crystal	symmetry	case	theory	remark	result
TaNbMn2	P4/mmm	on the lattice of HfNbMn2	r2SCAN	without LO-TO splitting	top optical phonon 281 cm⁻¹
SrCaAsBr	R3m, #160	-	HSE06	doubtful	mean electron mass 0.27 electron masses